According to r²SCAN, K2SeBr6 (space group Fm-3m) (remark: doubtful) has a reciprocal of the direction-averaged inverse hole effective mass of 1.075 m_0. At the HSE06 level, zinc-blende AlAs shows a calculated smallest valence-to-conduction band gap at the same k-point of 2.866 eV. Experiment gives AlAs (F-43m) a smallest direct gap of 3.0 eV (zincblende).